When Mg on In's site next to Mo on In's site in bixbyite In2O3 (Ia-3) (charge +1, spin 1/2, on the In site with 6 O at a mean 2.18 Å and the In site with 6 O at a mean 2.19 Å, about C1 symmetry) is calculated with DD-PBE0 on HSE06 geometries, the net spin magnetization summed over all In sites is 0.03 electrons, the net spin magnetization summed over all Mg sites is 0.00 electrons, the net spin magnetization summed over all Mo sites is 0.81 electrons and the net spin magnetization summed over all O sites is 0.15 electrons.
We ran HSE on the phosphorus vacancy adjacent to tin replacing indium (VP–SnIn) in zinc-blende indium monophosphide (No. 216) (charge +1, spin 1/2, about Cs symmetry) (remark: this charge is never the stable one) and found that its net spin magnetization summed over all In sites is 0.51 electrons, its net spin magnetization summed over all P sites is 0.38 electrons and its net spin magnetization summed over all Sn sites is 0.11 electrons.